DFT results

amorphous InGaZnO4, Zn atom (neighbours O at 1.97, 1.99, 2.01, 2.09 and 2.30 Å; nearest metal Ga at 2.95 Å; 2.18 Å from the defect) at interstitial H (charge +1; as a hydroxyl; nearest metals Zn at 2.2 Å, Zn at 2.4 Å, Zn at 2.7 Å, In at 2.7 Å and In at 2.9 Å) by r2SCAN meta-GGA (remark: not checked against measurements; a learned potential made the glass; without the cell's charged background, about 0.2 eV higher per unit of positive charge; with the core hole its sign may differ) -> initial-state ΔBE(Zn 1s) vs. the Zn mean in the defect-free film 0.04 eV, initial-state chemical shift of the Zn 1s XPS binding energy from the same atom's defect-free value 0.61 eV